Computed values

1. NaZnAsO<sub>4</sub> in I-4: PBEsol (remark: doubtful: two programs disagree under PBEsol) c-axis component of the lattice thermal conductivity tensor at room temperature 2.593 W/m-K
2. Sr2ScIn3O8 in Cm: r2SCAN m<sub>e</sub>* 0.36 m₀
3. WPt<sub>2</sub> in Immm, at 4 GPa: HSE06 computed VBM–CBM gap 0.00 eV
4. Ta<sub>2</sub>NbWS<sub>6</sub> in R3: PBEsol formation energy -0.92 eV atom⁻¹
5. AgCuZnGeTe<sub>4</sub> in I-4, +1.5% biaxial strain in the (001) plane: PBEsol frequency of the lowest Γ-point optical mode (negative values denote imaginary frequencies) 40.95 1/cm
6. LaFeF6 in Fm-3m, +1.6% biaxial strain in the (110) plane, other dimensions held: PET-OMat-S (machine-learned potential) strain energy 5.007 meV atom⁻¹, average in-plane stress (tensile positive) 2.457 GPa
7. Nb<sub>5</sub>Pb<sub>3</sub> in Cmmm: r2SCAN frequency of the lowest Γ-point optical mode (negative values denote imaginary frequencies) 61.02 1/cm
8. Tl<sub>2</sub>ZnF<sub>4</sub> in I4/mmm: r2SCAN (remark: doubtful: two programs disagree under PBEsol) ε<sub>s</sub> 34.2
9. TaRh in P4/nmm: PET-OMat-S (machine-learned potential) second-order elastic constant C<sub>44</sub> 81.34 GPa, Poisson's ratio (Voigt–Reuss–Hill average) 0.373
10. TeSe<sub>7</sub>O<sub>18</sub> in R3: r²SCAN+D3(BJ) (remark: doubtful: two programs disagree under rVV10) unit-cell edge length a 9.115 angstrom
11. TiV<sub>2</sub>Ir in P4<sub>2</sub>/mmc: PBEsol V/N 13.8 A^3/atom
12. InAl3Te4 in P63mc: HSE06+D3(BJ) computed VBM–CBM gap 1.13 eV
13. CsClF<sub>2</sub> in C2/m: r2SCAN Debye temperature (elastic) 107.7 K
14. CsK<sub>2</sub>InCl<sub>6</sub> in R3, +1% biaxial strain in the (0001) plane: PBEsol strain energy 0.504 meV atom⁻¹, average in-plane stress (tensile positive) 0.239 GPa
15. LaYAuZn in F-43m: MS2 V/N 24.4 A^3/atom
16. B2 NiMn in Pm-3m, +0.8% uniaxial strain along [110]: LDA electronic density of states near the Fermi level (within about 0.2 eV) 0.789 states/eV per atom, mean Fermi velocity ⟨v<sub>F</sub>⟩ 3.278 10⁵ m/s, spin polarization ratio near the Fermi energy -64.78 %, largest on-site spin moment 3.355 Bohr magnetons, strain energy -0.151 meV atom⁻¹, uniaxial tensile stress (negative in compression) 0.539 GPa